## N2O on hydroxylated α-Al2O3(0001) with 15.3 bridging OH per nm², molecular adsorption, coverage 0.73 nm⁻²
HSE06-D3//r²SCAN+rVV10 results
remark: not checked against measurements
E_ads (negative for stable adsorption): -0.34 eV

## a free-standing (100) film of 6 cation layers cut from monoclinic (P21/c) ZrO2, with 1 × (O added as a peroxide) on each face per 28 Å² cell
r²SCAN+rVV10 results
remark: not checked against measurements; rough
triplet–singlet energy difference (positive when the singlet is lower): 4.0 eV

## clean NiSi(010) surface (indexed in Pnma with b as the shortest axis), surface Si atom (bonded to 4 Ni and Si, and to C of the adsorbate; 0.2 Å above the adsorbate-free surface's top heavy atom) beside reacted CH2F2 (split into CH2F (on Si) and F (on Si)), adsorbed at an areal density of 0.89/nm²
r²SCAN ΔSCF on r²SCAN+rVV10 geometries results
remark: its lab check passed, but had no case like this; the thin slab distorts; the surface is metastable, as it has a lower form; other products may be lower
Si 2p3/2 binding energy (referenced to the Fermi level, calibrated to one measured line): 99.17 eV
Si 2p3/2 relative binding energy (substrate line set to zero): -0.40 eV
initial-state contribution to the Si 2p3/2 core-level shift relative to the substrate peak: -0.51 eV
final-state (screening) contribution to the Si 2p3/2 binding energy shift from the substrate line: 0.11 eV

## borophosphosilicate glass (Si28B6P4O75, B:P:Si = 3:2:14), reaction B-O + HF → B-F + H-O of one molecule with one B-O bond, attack on B in one BO3 unit, breaking a representative 1.36 Å bond to the O that bridges 1 B and 1 Si at 124°
r²SCAN+rVV10 results
remark: this method missed its lab check on reaction energies; the glass is a bond-switching model; the attacked bond doesn't fully break
overall reaction energy from the free gas molecule and guest-free glass to the product (negative if downhill): -0.31 eV

## thermal ALD of Ru on Ru(0001) from Ru(PhEt)(chd), then N2O, doses: 10 Pa for 2 s then 100 Pa for 10 s, with 5 s purges, PhEt: ethylbenzene, chd: 1,3-cyclohexadiene
a mean-field microkinetic model on optB88-vdW//rev-vdW-DF2 (worse than guessing on published processes) results
remark: this model missed its lab check; the model has no sink for the precursor's carbon, so any that stays limits growth
T_min of the ALD window (scan range 50–400 °C): 350 °C

## gaseous SiO, 10 Pa in 100 Pa of N2
unimolecular rate theory on ωB97M(2)//PBE0-D3(BJ) results
remark: the same calculation in ωB97M-V missed its lab check on main-group rates
upper bound on the total one-step unimolecular decomposition rate constant, as log10(k/s⁻¹), at 100 °C: -104.0
upper bound on the total one-step unimolecular decomposition rate constant, as log10(k/s⁻¹), at 200 °C: -80.5
upper bound on the total one-step unimolecular decomposition rate constant, as log10(k/s⁻¹), at 300 °C: -65.3
upper bound on the total one-step unimolecular decomposition rate constant, as log10(k/s⁻¹), at 400 °C: -54.6

## CC(O)O adsorbate on Ir(111)
r²SCAN+rVV10//rev-vdW-DF2 results
remark: the same calculation in rev-vdW-DF2 missed its lab check
E_form (ref. CH4(g), H2O(g), H2(g)): 3.70 eV

## gas-phase dissociative attachment (e + BCl2(OSiH3) → SiH3O⁻ + BCl2)
CCSD(T)//ωB97X-D3(BJ) results
remark: not checked against measurements
Eth (thermochemical, 0 K): 3.19 eV

## gaseous ClO2F⁺, doublet, in loosely held pieces, cation of: fluorodioxochlorine
ωB97X-D3(BJ) results
ω_harm (mode 1 of 6, numbered by increasing wavenumber): 66 1/cm
ω_harm (mode 2 of 6, numbered by increasing wavenumber): 90 1/cm
ω_harm (mode 3 of 6, numbered by increasing wavenumber): 132 1/cm
ω_harm (mode 4 of 6, numbered by increasing wavenumber): 553 1/cm
ω_harm (mode 5 of 6, numbered by increasing wavenumber): 1223 1/cm
ω_harm (mode 6 of 6, numbered by increasing wavenumber): 1483 1/cm

## surface-bound CH3CH2CH2CH3 on aluminum-terminated Al3Ti(110)
optB88-vdW//rev-vdW-DF2 results
remark: the same calculation in rev-vdW-DF2 missed its lab check on binding energies
harmonic free energy of adsorption at 10 Pa and 200 °C: 0.68 eV
harmonic free energy of adsorption at 10 Pa and 300 °C: 0.91 eV
harmonic free energy of adsorption at 10 Pa and 400 °C: 1.12 eV

## Ga2O3 in the amorphous phase, O atom (bonded to 3 Ga; 2.68 Å from the defect) (the lower in coupling of 2 such) at an O vacancy holding one H (charge -1; as H on metal; the missing O was bonded to 3 Ga; nearest metals Ga at 1.1 Å, Ga at 1.6 Å, Ga at 2.5 Å, Ga at 3.1 Å and Ga at 3.4 Å)
LAK on r²SCAN geometries results
remark: such values missed their lab check; a learned potential made the glass; metals trap two of the electrons, and in HSE06 such forms are almost never as stable as charge +1
oxygen-17 quadrupolar coupling C_Q: -5.89 MHz

## Al–I pair (neutral atoms, isolated), ΔE = E_pair − ΣE_atom, lowest electronic state identified
scalar-relativistic r²SCAN results
remark: not checked against measurements
energy relative to the separated atoms at R = 0.25 Å: 7374.6 eV
energy relative to the separated atoms at R = 0.3 Å: 4917.9 eV
energy relative to the separated atoms at R = 0.35 Å: 3414.4 eV
energy relative to the separated atoms at R = 0.4 Å: 2410.9 eV
energy relative to the separated atoms at R = 0.45 Å: 1746.0 eV
energy relative to the separated atoms at R = 0.5 Å: 1299.2 eV

## wurtzite AlN with Sc on 41.7% of the cation sites, stress-free, one quasi-random Al28Sc20N48 cell, single domain
DFT (LDA) results
remark: uncertain, as one strain is very soft
piezoelectric charge coefficient (d31): -32.5 pm/V
piezoelectric charge coefficient (d15): -1.9 pm/V

## W(CH3C(CH2)(CH3)N)((CH3)3CN)(N(CH3)2)2 adsorbed on W(110)
rev-vdW-DF2 results
remark: this method missed its lab check
E_form using solid W and CH4, NH3 and H2 gases as references: 5.57 eV

## an adatom of Ge on free-standing monolayer 2H-MoS2
DFT-HSE06 results
remark: such values missed their lab check
ε(+/2+) − Ev: 0.31 eV
Ec − ε(+/2+): 1.91 eV
(+2/+1) transition level referenced to vacuum: -6.06 eV
ε(0/+) − Ev: 1.20 eV
Ec − ε(0/+): 1.02 eV
(+1/0) transition level referenced to vacuum: -5.17 eV

## β-SiC, interstitial Na atom, charge state +1, free-carrier scattering neglected
HSE06 (partly with r²SCAN force constants) + T-matrix and Boltzmann transport results
remark: the same calculation in r2SCAN missed its lab check on dopants that give free carriers; the defect's scattering is probably a little low; may not be converged in the phonon mesh
lattice thermal conductivity at 300 K for a defect concentration of 1 × 10¹⁷ cm⁻³: 540 W m⁻¹ K⁻¹
κ_lat(300 K) at a defect concentration of 1×10¹⁸ cm⁻³: 532 W m⁻¹ K⁻¹
κ_lat(300 K) at a defect concentration of 1×10¹⁹ cm⁻³: 468 W m⁻¹ K⁻¹
lattice thermal conductivity at 300 K for a defect concentration of 1 × 10²⁰ cm⁻³: 286 W m⁻¹ K⁻¹
κL at 300 K with 1 × 10²¹ defects/cm³: 132 W m⁻¹ K⁻¹

## gas-phase dissociative ionization e⁻ + SiF2(OEt) → SiF(OEt)⁺ + F + 2 e⁻
ωB97M-V//ωB97X-D3(BJ) results
remark: not checked against measurements
Eth (thermochemical, 0 K): 13.69 eV

## cubic BN, H substituting for N
DFT-r2SCAN results
r_min(H–B), charge state q = +1: 1.24 angstrom
hydrogen displacement from the lattice site in the +1 charge state: 0.46 angstrom
r_min(H–B), charge state q = 0: 1.11 angstrom
hydrogen displacement from the lattice site in the 0 charge state: 0.67 angstrom
r_min(H–N), charge state q = -2: 1.05 angstrom
hydrogen displacement from the lattice site in the -2 charge state: 1.93 angstrom

## baddeleyite-type HfO2, Ru substituting for Hf, total magnetic moment 0 μB for q = -2 and 1 μB for q = -3
DFT-r2SCAN results
remark: one charge is never the lowest (negative U); this method missed its lab check
ε(3-/2-) − Ev: 4.41 eV
Ec − ε(3-/2-): 0.17 eV

## amorphous oxide with a metal composition of In:Ga:Zn = 10:1:1, In atom (neighbours O at 2.00, 2.10, 2.20, 2.22 and 2.30 Å; nearest metal In at 3.18 Å; 2.34 Å from the defect) at an O vacancy (charge +1; the missing O was bonded to 3 In and 1 Ga; nearest metals Ga at 1.9 Å, In at 2.3 Å, In at 2.5 Å, In at 2.8 Å and In at 3.5 Å)
HSE06 on r²SCAN geometries results
remark: not checked against measurements; a learned potential made the glass; this method's Ga and In couplings were 30 to 70% too small in two measured radicals; the isotropic part lacks core polarization; this form is never the stable one in HSE06
¹¹⁵In isotropic hyperfine coupling constant: 182 MHz
¹¹⁵In hyperfine interaction along the principal axis of weakest coupling: 158 MHz
principal hyperfine parameter Aii of ¹¹⁵In (second largest in magnitude): 162 MHz
largest-magnitude eigenvalue of the In-115 hyperfine matrix: 227 MHz

## Al (space group Fm-3m), (243) surface, unreconstructed, vicinal to (111)
LDA on rescaled PBEsol geometries results
remark: not checked against measurements
surface energy per unit area: 1.1 J/m²
experimental value: Al (Fm-3m): mean surface energy = 1.08 J/m² (polycrystal)

## self-trapped hole center in the peroxide configuration (q = +2) in amorphous In-Ga-Zn oxide (4:2:3 cation ratio), mean value for sites at the upper edge of the valence band
DFT-r2SCAN results
remark: a learned potential made the glass; not checked against measurements, and a related check on crystals missed
Ec − ε(0/2+): 1.26 eV
ε(0/2+) − Ev: -0.16 eV

## BEt3 adsorbed on α-cristobalite SiO2(101) with 4.9 single silanols per nm², molecular adsorption, coverage 0.61 nm⁻²
RPBE-D3//r²SCAN+rVV10 results
remark: the same calculation in r2SCAN+rVV10 missed its lab check
E_ads (negative for stable adsorption): -0.45 eV

## lone Cu adatom on two epitaxial Ta monolayers strained to the in-plane lattice of the underlying Mo(110)
RPBE results
remark: the same calculation in r2SCAN+rVV10 missed its lab check on metal adatoms; the added element's arrangement is assumed
ΔE_ads from the free atom (negative = exothermic): -3.284 eV